amorphous In-Ga-O with In:Ga = 1:2, Ga atom (bonded to 4 O; 3.84 Å from the defect) at an O vacancy holding one H (charge +1; as H on metal; the missing O was bonded to 3 Ga; nearest metals Ga at 1.6 Å, Ga at 2.8 Å, Ga at 2.9 Å, In at 3.1 Å and Ga at 3.5 Å) by LAK on r2SCAN geometries (remark: such values missed their lab check; a learned potential made the glass) => C_Q(⁷¹Ga) 22.1 MHz
amorphous Ga-Zn-O with Ga:Zn = 5:1, Ga atom (bonded to 4 O; to 5 O without the defect; 3.18 Å from the defect) at an O vacancy holding two H (charge +2; as one H on metal and a hydroxyl; the missing O was bonded to 3 Ga; nearest metals Ga at 1.6 Å, Ga at 2.6 Å, Ga at 3.0 Å, Ga at 3.3 Å and Ga at 3.3 Å) by HSE06 on r2SCAN geometries (remark: such values missed their lab check; a learned potential made the glass) => C_Q(⁷¹Ga) -20.0 MHz
Ga₂O₃ in the amorphous state, Ga atom (bonded to 5 O; 4.00 Å from the defect) at an O vacancy holding one H (charge -1; as H on metal; the missing O was bonded to 3 Ga; nearest metals Ga at 1.4 Å, Ga at 1.5 Å, Ga at 2.6 Å, Ga at 2.8 Å and Ga at 3.4 Å) by LAK on r2SCAN geometries (remark: such values missed their lab check; a learned potential made the glass; the structure isn't a minimum in HSE06; metals trap two of the electrons) => C_Q(⁷¹Ga) -16.6 MHz
amorphous In-Ga oxide (In:Ga = 1:5), Ga atom (bonded to 4 O; 3.69 Å from the defect) at an O vacancy (charge 0; the missing O was bonded to 1 In and 2 Ga; nearest metals Ga at 1.6 Å, Ga at 2.1 Å, In at 2.2 Å, Ga at 3.0 Å and Ga at 3.3 Å) by HSE06 on r2SCAN geometries (remark: such values missed their lab check; a learned potential made the glass; the sign means little, as η is near 1) => C_Q(⁷¹Ga) 21.7 MHz
amorphous In-Ga-Zn-O (In:Ga:Zn = 1:4:1), Ga atom (neighbours O at 1.82, 1.84, 1.96, 2.07 and 2.26 Å; nearest metal Zn at 2.97 Å; 2.34 Å from the defect) at interstitial H (charge +1; as a hydroxyl; nearest metals Ga at 2.3 Å, Zn at 2.4 Å, Zn at 2.4 Å, Ga at 2.7 Å and Ga at 3.0 Å) by LAK on r2SCAN geometries (remark: such values missed their lab check; a learned potential made the glass) => C_Q(⁷¹Ga) -38.5 MHz, asymmetry ηQ of the quadrupole coupling tensor 0.09
amorphous Ga-Zn oxide (Ga:Zn = 2:1), Ga atom (bonded to 4 O; 3.86 Å from the defect) at an O vacancy (charge +2; the missing O was bonded to 2 Ga and 1 Zn; nearest metals Zn at 2.2 Å, Ga at 2.9 Å, Ga at 3.4 Å, Ga at 3.4 Å and Zn at 3.4 Å) by LAK on r2SCAN geometries (remark: such values missed their lab check; a learned potential made the glass; includes a lasting rearrangement of the glass) => C_Q(⁷¹Ga) -22.5 MHz
amorphous In-Ga-Zn-O (In:Ga:Zn = 2:3:1), Ga atom (bonded to 4 O; 1.97 Å from the defect) at an O vacancy (charge +2; the missing O was bonded to 1 In and 2 Ga; nearest metals Ga at 2.0 Å, In at 2.0 Å, Ga at 3.0 Å, Ga at 3.1 Å and Ga at 3.5 Å) by r²SCAN (remark: such values missed their lab check; a learned potential made the glass) => C_Q(⁷¹Ga) 20.3 MHz, asymmetry ηQ of the quadrupole coupling tensor 0.48